First-principles data

HSE06 predicts that AgGaTe2 (space group I-42d) (+1% uniaxial strain along [110]) has a unit-cell parameter a of 6.407 Å, a unit-cell parameter c of 12.07 Å, a mass density of 5.803 g/cc, an avg. NN distance rNN of 2.681 Å, a minimum distance from Te to its nearest neighbors of 2.642 Å and a longest Te–neighbour distance in the first coordination sphere of 2.807 Å. In experiments on unstrained AgGaTe2 (chalcopyrite, I-42d), a = 6.3 Å (300 K) and the density is 6.05 g/cm³ (X-ray).
r²SCAN predicts that CaCu4P2 (space group P42/mnm) has a unit-cell parameter a of 7.256 Å, a unit-cell parameter c of 3.777 Å, a mass density of 5.949 g/cc and an avg. NN distance rNN of 2.430 Å.